First-principles data

We ran PET-OMAD-S+D3(BJ) (machine-learned potential) on hexagonal ordered Cs0.5K0.5BaSb [P-6m2] (periodic 2/2 multilayer) and found that its formation energy is -0.86 eV per atom. We ran WC on orthorhombic ordered SnMo0.5W0.5O4 [Imm2] (periodic 1/1 multilayer) and found that its magnetic moment is 0.30 μB per atom. We ran HSE06 on monoclinic CsKCAs2 [Cm] (periodic 3/3 multilayer) and found that its mean distance from K to its nearest neighbour is 3.059 Å and its mean distance from Cs to its nearest neighbour is 3.345 Å. When Heusler NbCo2Al [Fm-3m] is calculated with SCAN, the formation energy is -0.56 eV per atom. We ran LDA on monoclinic CuPtAl3 [P2/c] (periodic 2/2 multilayer) (remark: doubtful: it includes the strain energy of another functional's geometry) and found that its formation energy is -0.62 eV per atom. When tetragonal Ta2Ti2WRu3 [P4mm] (periodic 2/2 multilayer) is calculated with r2SCAN, the formation energy is -0.50 eV per atom. When β-divanadium nitride [P-31m] is calculated with TASK, the density of states within about 0.4 eV of the Fermi level is 0.542 states/eV per atom. We ran HSE06 on monoclinic Sr2CeZrN4 [P2/c] (periodic 2/2 multilayer) and found that its mean distance from Ce to its 6 nearest neighbours is 2.394 Å and its mean distance from Zr to its 6 nearest neighbours is 2.297 Å. When rhombohedral Ti2Co3Ir3 [R-3m] (periodic 1/1 multilayer) is calculated with SOGGA, the volume is 12.7 Å³ per atom. We ran PBEsol on tetragonal MoAu3 [I4/mmm] and found that its volume is 16.5 Å³ per atom. When rhombohedral NaSbSe2 [R-3m] is calculated with RPA@r²SCAN, the formation energy is -0.71 eV per atom. When CaNiPdGeSi [P4/nmm] (1 + 1 superlattice) is calculated with MACE-MPA-0 (machine-learned potential), the volume is 17.1 Å³ per atom. When orthorhombic MnCoGe [Pnma] is calculated with r2SCAN, the reflectance at 589 nm is 56.00 %, the refractive index at 589 nm is 3.441, the refractive index at 193 nm is 1.832 and the extinction coefficient at 193 nm is 1.912. When monoclinic AgAuAl2 [Pm] (periodic 1/1 multilayer) is calculated with r²SCAN-L (remark: doubtful: it includes the strain energy of another functional's geometry), the formation energy is -0.15 eV per atom. When trigonal FeCoRuGe [P3m1] (periodic 3/3 multilayer) is calculated with HISS, the calculated band gap is 0.00 eV. We ran r2SCAN on tetragonal Lu2NbVCo8 [P-4m2] (periodic 1/1 multilayer) (remark: doubtful) and found that its volume is 13.8 Å³ per atom. We ran optPBE-vdW on BaCaSi4 [P6/mmm] (2 + 2 superlattice) and found that its density of states within about 0.4 eV of the Fermi level is 0.520 states/eV per atom. When orthorhombic GeScBiS2Te2 [Imm2] (periodic 1/1 multilayer) is calculated with PET-MAD-S 1.6 (machine-learned potential), the volume is 28.3 Å³ per atom. When monoclinic ordered NiZr0.5Ti0.5 [Pm] (periodic 3/3 multilayer) is calculated with optB88-vdW, the density of states within about 0.4 eV of the Fermi level is 0.834 states/eV per atom. When monoclinic Ti8CoIr [P2_1/m] (periodic 2/2 multilayer) is calculated with r2SCAN, the density is 6.718 g/cm³, the mean distance to the nearest neighbour is 2.617 Å, the lattice constant a is 7.147 Å, the lattice constant b is 3.066 Å, the lattice constant c is 14.30 Å and the β of the conventional cell is 90.10 °. When Mn2CoIrPt4 [P4/mmm] (1 + 1 superlattice) is calculated with r2SCAN (remark: doubtful: the cell isn't fully relaxed), the volume is 14.3 Å³ per atom. When tetragonal PdNi3Ge2 [P4mm] is calculated with r2SCAN, the volume is 12.9 Å³ per atom. When triclinic ordered Sc0.25Ga0.25In0.25Al0.25N [P1] (periodic 2/2 multilayer) is calculated with DD-r²SCANH (remark: doubtful: the cells may differ in a second way, such as a distortion that only some of them made, so their differences needn't come from the stated change), the calculated band gap is 3.58 eV. When beta-NiMn is calculated with HISS, the magnetic moment is 2.50 μB per atom. When tetragonal NiCo3Al2 [P4/mmm] is calculated with LDA, the magnetic moment is 0.37 μB per atom. When Zr2InAl [Cmmm] is calculated with PBEsol, the reflectance at 589 nm is 48.03 %, the refractive index at 589 nm is 3.082, the extinction coefficient at 589 nm is 2.657, the refractive index at 193 nm is 1.422 and the extinction coefficient at 193 nm is 2.921. We ran RPA@r²SCAN on delafossite silver aluminium oxide [R-3m] and found that its formation energy is -2.21 eV per atom. We ran r2SCAN on Cs2CAs2 [C2/m] (remark: doubtful) and found that its hole mass (harmonic mean over directions) is 1.452 m_e. When VTe2 [P-3m1] is calculated with r²SCAN+rVV10, the magnetic moment is 0.43 μB per atom. When Cd4MgHgSe4Te2 [Pmm2] (1 + 1 superlattice) is calculated with HSE06, the calculated band gap is 1.12 eV. We ran PET-MAD-S 1.6 (machine-learned potential) on trigonal Au4In4BiSb [P-3m1] (periodic 1/1 multilayer) and found that its shear modulus (Hill average) is 10.35 GPa, its Young's modulus (Hill average) is 29.52 GPa, its elastic constant C11 is 80.73 GPa, its elastic constant C12 is 61.98 GPa, its elastic constant C13 is 59.29 GPa and its elastic constant C33 is 78.39 GPa. When cubic ordered Mg0.75Zn0.25S [P-43m] is calculated with vdW-DF2, the volume is 23.1 Å³ per atom.